DFT results

formula  system  functional  remark  result
a-SnO2  one triplet O2 molecule, at one cell's bottleneck, in a ring of 5 Sn and 5 O atoms, centred 1.66 Å from the nearest atom of the undisturbed glass, closest contact O to O 2.20 Å  r²SCAN+rVV10  a learned potential made the glass; bonds of the glass change; the search can miss sites where the gas takes an electron or reacts; one of the path's saddles is unconfirmed, so the barrier may be too low  diffusion jump length λ 4.7 Å; maximum net host-atom displacement Δr_max for the jump 1.4 Å
amorphous SiBCN with 8% H (modelled as Si28B24N54C8H10)  one Xe atom, at one cell's bottleneck, in a ring of 8 Si, 3 B and 11 N atoms, centred 1.71 Å from the nearest atom of the undisturbed glass, closest contact Xe to H 2.51 Å  r²SCAN+rVV10  the glass is a bond-switching model  diffusion jump length λ 6.0 Å; maximum net host-atom displacement Δr_max for the jump 0.5 Å; single-hop migration barrier from the shallower site (coarser settings) 3.46 eV; migration energy E_m for that individual jump from its deeper side, computed with coarser settings 3.47 eV
a-As2Se3  one N2 molecule, single-cell bottleneck, center-to-nearest-atom distance 2.36 Å in the pristine glass, closest approach 2.76 Å between N and Se  r²SCAN+rVV10  a learned potential made the glass; one of the path's saddles is unconfirmed, so the barrier may be too low; a lower path may be missing  diffusion jump length λ 6.0 Å; maximum net host-atom displacement Δr_max for the jump 1.4 Å; single-hop migration barrier from the shallower site (coarser settings) 0.39 eV; migration energy E_m for that individual jump from its deeper side, computed with coarser settings 0.66 eV